formula  space group  functional  shear modulus [GPa]  Young's modulus [GPa]
NaIO2F2  Cmcm  r2SCAN  13.8  36
EuMnSi  P63/mmc  r2SCAN  40  96
silver bismuth ditelluride (AgBiTe2)  P21/m  r2SCAN+rVV10  14.7  37
V3Re5B4 (vanadium rhenium boride)  P1  r2SCAN  188  477